First-principles data

With r2SCAN+rVV10, we obtain for ferroelectric orthorhombic (Pca2_1) Hf₀.₅Zr₀.₅O₂(111) sandwiched between short-circuited Pt(111) electrodes (6 cation planes thick, ordered alloy, fcc Pt strained to fit the film, abrupt single-domain model, polarization counted from cubic fluorite, with 1 O added for each outermost cation at its top interface, polarized away from the top interface, planes counted from the interface that the polarization points away from) (remark: not checked against measurements; an electrode reconstructed) an out-of-plane polar displacement of cations relative to anions in cation layer 1 of 0.11 Å, an out-of-plane polar displacement of cations relative to anions in cation layer 2 of 0.14 Å, an out-of-plane polar displacement of cations relative to anions in cation layer 3 of 0.14 Å, an out-of-plane polar displacement of cations relative to anions in cation layer 4 of 0.14 Å, an out-of-plane polar displacement of cations relative to anions in cation layer 5 of 0.14 Å and an out-of-plane polar displacement of cations relative to anions in cation layer 6 of 0.20 Å.
With r2SCAN+rVV10, we obtain for ferroelectric orthorhombic (Pca2_1) Hf₀.₅Zr₀.₅O₂(111) sandwiched between short-circuited Rh(111) electrodes (6 cation planes thick, ordered alloy, fcc Rh strained to fit the film, abrupt single-domain model, polarization counted from cubic fluorite, with 1/2 O added and 1/2 H added for each outermost cation at its top interface, polarized away from the top interface, planes counted from the interface that the polarization points away from) (remark: not checked against measurements) an out-of-plane polar displacement of cations relative to anions in cation layer 1 of 0.16 Å, an out-of-plane polar displacement of cations relative to anions in cation layer 2 of 0.16 Å, an out-of-plane polar displacement of cations relative to anions in cation layer 3 of 0.16 Å, an out-of-plane polar displacement of cations relative to anions in cation layer 4 of 0.17 Å, an out-of-plane polar displacement of cations relative to anions in cation layer 5 of 0.16 Å and an out-of-plane polar displacement of cations relative to anions in cation layer 6 of 0.22 Å.
With r2SCAN+rVV10, we obtain for a shorted metal-ferroelectric-metal structure of Pca2_1 Hf₀.₅Zr₀.₅O₂(111) with Ru(0001) as top and bottom electrodes (6 cation planes thick, ordered alloy, hcp Ru strained to fit the film, abrupt single-domain model, polarization counted from cubic fluorite, with Hf in place of all the outermost cations at its top interface, polarized toward the top interface, planes counted from the interface that the polarization points away from) (remark: not checked against measurements) an out-of-plane polar displacement of cations relative to anions in cation layer 1 of 0.16 Å, an out-of-plane polar displacement of cations relative to anions in cation layer 2 of 0.18 Å, an out-of-plane polar displacement of cations relative to anions in cation layer 3 of 0.18 Å, an out-of-plane polar displacement of cations relative to anions in cation layer 4 of 0.18 Å, an out-of-plane polar displacement of cations relative to anions in cation layer 5 of 0.17 Å and an out-of-plane polar displacement of cations relative to anions in cation layer 6 of 0.22 Å.
With r2SCAN+rVV10, we obtain for a wurtzite-phase Al₀.₇₅Y₀.₂₅N (0001) layer between two grounded Co (0001) contacts (8 cation planes thick, ordered alloy with zigzag chains of the rarer cation, hcp Co strained to fit the film, abrupt single-domain model, planes counted from the interface that the polarization points away from) (remark: not checked against measurements) an out-of-plane polar displacement of cations relative to anions in cation layer 1 of 0.57 Å, an out-of-plane polar displacement of cations relative to anions in cation layer 2 of 0.57 Å, an out-of-plane polar displacement of cations relative to anions in cation layer 3 of 0.58 Å, an out-of-plane polar displacement of cations relative to anions in cation layer 4 of 0.58 Å, an out-of-plane polar displacement of cations relative to anions in cation layer 5 of 0.58 Å and an out-of-plane polar displacement of cations relative to anions in cation layer 6 of 0.58 Å.
Calculations on a shorted capacitor of wurtzite Al0.67Sc0.33N (0001) between Ti-ended TiN(111) electrodes (8 cation planes thick, ordered alloy with zigzag chains of the rarer cation, rock-salt TiN strained to fit the film, single domain, with 1/3 F added for each outermost cation at its top interface, polarized away from the top interface, planes counted from the interface that the polarization points away from) with r2SCAN+rVV10 (remark: not checked against measurements; the electrode is strained by up to 5.6%; an interface reacted) yield an out-of-plane polar displacement of cations relative to anions in cation layer 1 of 1.15 Å, an out-of-plane polar displacement of cations relative to anions in cation layer 2 of 0.60 Å, an out-of-plane polar displacement of cations relative to anions in cation layer 3 of 0.53 Å, an out-of-plane polar displacement of cations relative to anions in cation layer 4 of 0.54 Å, an out-of-plane polar displacement of cations relative to anions in cation layer 5 of 0.55 Å and an out-of-plane polar displacement of cations relative to anions in cation layer 6 of 0.54 Å.